DFT results

Compound	Symmetry	System	Functional	Remark	Result
MgHgZnSe₃	P3m1, No. 156	Tl_{Hg} defect, 1/4 substitution	r²SCAN+D3(BJ)-ATM	doubtful: the moment doesn't fit the electron count, so bands are partly filled on this k-mesh	M_tot per cell 0.778 μ_B; maximum spin magnetic moment on a single atom 0.153 μ_B
MgNiP2O7	C2	-	DFT (r2SCAN)	-	maximum spin magnetic moment on a single atom 1.732 μ_B
MgZnSi₂N₄	I4̄, No. 82	-	PBEsol+D3(BJ)	doubtful: it includes the strain energy of another functional's geometry	alloy formation enthalpy from the I4̄2d parent compounds ZnSiN₂ and MgSiN₂ -2.176 meV atom⁻¹
Au3Cu	Pm-3m	Al substituting for Au, 1 in 24	DFT (r2SCAN)	-	electronic DOS in a window of about ±0.4 eV centered on the Fermi energy 0.293 states/eV per atom
BaFeRhP₂	I4̄m2, No. 119	-	DFT (r2SCAN)	-	formation energy per atom -0.92 eV atom⁻¹
InAlSb₂	R3m, No. 160	Zn_{Al} defect (site 2 of 2), 1/8 substitution	rVV10	doubtful: it includes the strain energy of another functional's geometry	substitution energy E_sub 0.36 eV
Hf5In3	P4/mmm	(110) surface, 6.5 Å film	DFT (r2SCAN)	-	calculated band gap 0.00 eV
Fe₉CoPt₂	P4/mmm, No. 123	Zn_{Fe} defect (site 1 of 4), 1/18 substitution	DFT (PBEsol)	-	electronic DOS in a window of about ±0.4 eV centered on the Fermi energy 0.803 states/eV per atom; spin polarisation of the electronic states near the Fermi level -35.43 %; M_tot per cell 49.49 μ_B; maximum spin magnetic moment on a single atom 2.789 μ_B